First-principles data

compound; space group; system; theory; remark; isotropic ¹⁷⁷Hf hyperfine coupling a [MHz]; axial ¹⁷⁷Hf hyperfine coupling b (A∥ = a + 2b) [MHz]
HfZrO4; Pc; Sc on Hf's site next to Sc on Hf's site, polar orthorhombic phase, Hf and Zr in alternate (001) planes, charge -1, spin 1/2, about C1 symmetry, nucleus: Hf with 7 O at 2.03 to 2.28 Å, 4.67 Å from the atom with the most spin; PBEsol on HSE06 geometries; "this charge is never the stable one; the isotropic part lacks core polarization"; 3.82; 1.60
m-hafnium(IV) oxide; -; tantalum–calcium defect pair (TaHf–CaHf), charge -2, spin 1/2, about C1 symmetry, nucleus: Hf with 7 O at 2.04 to 2.24 Å, 3.58 Å from the atom with the most spin; DD-PBE0 on HSE06 geometries; "hardly checked against measurements for such a metal; the isotropic part lacks core polarization"; 5.79; -0.24